formula	symmetry	system	functional	remark	electron band mass [m0]
Na₄MgTe₂Br₂	I4/mmm	-	r2SCAN	-	0.34
K₄AgAuAs₂	C2/m	-	PBEsol	-	0.31
ordered Al₀.₆₂₅In₀.₁₂₅Ga₀.₂₅P₀.₇₅As₀.₂₅	P1	-	r2SCAN	doubtful	0.33
BiSbSeTe2	R3m	sheet, 2 layers	PBE+D3(BJ)	-	0.10
SnPtSe4	-	sheet	LDA	-	0.44
Ba₂SeSO₆	Pm	-	PBEsol	-	0.89
Ga4TeSSe2	P3m1	-	PBE+D3	-	0.12
ordered Al₀.₂₅Ga₀.₇₅Te₀.₅Se₀.₅	P3m1	-	LDA	-	0.10